First-principles data

r2SCAN run on CaScAl2 intermetallic (P4/mmm, tetragonal) finished: permittivity at 633 nm (ε1) = 2.8, permittivity at 633 nm (ε2) = 25